Simulation summary

4H-SiC, potassium incorporated on the carbon sublattice, Wyckoff 2b site, 4-fold coordinated by Si, mean neighbour distance 1.88 Å by r²SCAN -> shortest K–Si bond length, q = +5 2.55 Å, Δr(K) from the lattice site, q = +5 0.06 Å, shortest K–Si bond length, q = +4 2.59 Å, Δr(K) from the lattice site, q = +4 0.03 Å, shortest K–Si bond length, q = +2 2.64 Å, Δr(K) from the lattice site, q = +2 0.05 Å
Si, substitutional potassium by DD-RSH-CAM (remark: this charge state isn't settled) -> shortest K–Si bond length, q = +2 2.97 Å, Δr(K) from the lattice site, q = +2 0.48 Å